Calculations on trigonal calcium magnesium nitride (space group P-3m1, No. 164) with PBEsol, on the structure from r2SCAN, of the electrons alone, at long wavelengths yield a PBEsol refractive index of 2.410 and an optical birefringence from the PBEsol functional of 0.096.

With PBEsol, on the structure from B3LYP, of the electrons alone, at long wavelengths, we obtain for Ba2ZnN2 (space group I4/mmm) a PBEsol refractive index of 2.660 and an optical birefringence from the PBEsol functional of 0.674.